Calculated properties

InSbSn$_{2}$ (space group I-42d), 121Sb Mössbauer spectrum by r2SCAN+rVV10 => chemical isomer shift of antimony with respect to InSb -0.20 mm/s, electric quadrupole interaction parameter eQV_zz for antimony -0.54 mm/s, V$_{zz}$(Sb) 1.23 ×10²¹ V/m², Sb quadrupolar asymmetry parameter η$_{Q}$ 0.00
SbSn$_{5}$Te$_{4}$ (space group I4/m), 121Sb Mössbauer spectrum by r2SCAN+rVV10 => chemical isomer shift of antimony with respect to InSb -0.66 mm/s, electric quadrupole interaction parameter eQV_zz for antimony -3.24 mm/s, V$_{zz}$(Sb) 7.40 ×10²¹ V/m², Sb quadrupolar asymmetry parameter η$_{Q}$ 0.00
ClSbTe (space group P3m1), 121Sb Mössbauer spectrum by r2SCAN+rVV10 => chemical isomer shift of antimony with respect to InSb -7.62 mm/s, electric quadrupole interaction parameter eQV_zz for antimony 0.93 mm/s, V$_{zz}$(Sb) -2.13 ×10²¹ V/m², Sb quadrupolar asymmetry parameter η$_{Q}$ 0.00
Cl$_{6}$Rb$_{2}$SbTl (space group P2$_{1}$/c), 121Sb Mössbauer spectrum by r2SCAN+rVV10 => chemical isomer shift of antimony with respect to InSb -10.65 mm/s, electric quadrupole interaction parameter eQV_zz for antimony -0.44 mm/s, V$_{zz}$(Sb) 1.00 ×10²¹ V/m², Sb quadrupolar asymmetry parameter η$_{Q}$ 0.78
Sc8Sb3PTe4 (space group R-3m), 121Sb Mössbauer spectrum by DFT-r2SCAN => chemical isomer shift of antimony with respect to InSb 1.54 mm/s, electric quadrupole interaction parameter eQV_zz for antimony 0.19 mm/s, V$_{zz}$(Sb) -0.44 ×10²¹ V/m², Sb quadrupolar asymmetry parameter η$_{Q}$ 0.26
CaZn2BiSb (space group P3m1), 121Sb Mössbauer spectrum by r2SCAN+rVV10 => chemical isomer shift of antimony with respect to InSb 1.31 mm/s, electric quadrupole interaction parameter eQV_zz for antimony 2.10 mm/s, V$_{zz}$(Sb) -4.80 ×10²¹ V/m², Sb quadrupolar asymmetry parameter η$_{Q}$ 0.00
La$_{5}$SbTe$_{5}$ (space group C2/m), 121Sb Mössbauer spectrum by r2SCAN+rVV10 => chemical isomer shift of antimony with respect to InSb 1.18 mm/s, electric quadrupole interaction parameter eQV_zz for antimony -0.95 mm/s, V$_{zz}$(Sb) 2.16 ×10²¹ V/m², Sb quadrupolar asymmetry parameter η$_{Q}$ 0.32
Ru$_{4}$Sb$_{12}$Y (space group Im-3), 121Sb Mössbauer spectrum by DFT-r2SCAN => chemical isomer shift of antimony with respect to InSb -0.32 mm/s, electric quadrupole interaction parameter eQV_zz for antimony 8.46 mm/s, V$_{zz}$(Sb) -19.3 ×10²¹ V/m², Sb quadrupolar asymmetry parameter η$_{Q}$ 0.44
C$_{18}$H$_{15}$Cl$_{3}$PSb (space group P-1), 121Sb Mössbauer spectrum by r2SCAN+rVV10 => chemical isomer shift of antimony with respect to InSb -6.57 mm/s, electric quadrupole interaction parameter eQV_zz for antimony 7.21 mm/s, V$_{zz}$(Sb) -16.4 ×10²¹ V/m², Sb quadrupolar asymmetry parameter η$_{Q}$ 0.52
LiBaSb (space group P63/mmc), 121Sb Mössbauer spectrum by r2SCAN+rVV10 => chemical isomer shift of antimony with respect to InSb 1.53 mm/s, electric quadrupole interaction parameter eQV_zz for antimony -0.51 mm/s, V$_{zz}$(Sb) 1.16 ×10²¹ V/m², Sb quadrupolar asymmetry parameter η$_{Q}$ 0.00
Mn$_{3}$Pt$_{12}$Sb (space group P4/mmm), 121Sb Mössbauer spectrum by DFT-r2SCAN => chemical isomer shift of antimony with respect to InSb 0.24 mm/s, electric quadrupole interaction parameter eQV_zz for antimony -2.04 mm/s, V$_{zz}$(Sb) 4.66 ×10²¹ V/m², Sb quadrupolar asymmetry parameter η$_{Q}$ 0.00
Pd8SbSe2 (space group C2/m), 121Sb Mössbauer spectrum by DFT-r2SCAN => chemical isomer shift of antimony with respect to InSb 1.02 mm/s, electric quadrupole interaction parameter eQV_zz for antimony 1.93 mm/s, V$_{zz}$(Sb) -4.40 ×10²¹ V/m², Sb quadrupolar asymmetry parameter η$_{Q}$ 0.06